Computed values

With PBEsol, we obtain for the yttrium aluminum gallium selenide Y6AlGaSe4 [C2/m, No. 12] a D(E) averaged from about 0.4 eV below to about 0.4 eV above EF of 0.281 states/eV per atom, a G_VRH of 43.97 GPa, a Hill Young's modulus EH of 110.2 GPa, a maximum zone-centre vibrational frequency of the computational cell of 297.0 1/cm, a mixing energy relative to Y3GaSe2 and Y3AlSe2 in the Immm structure of 1.144 meV per atom and a ν (Hill average) of 0.252.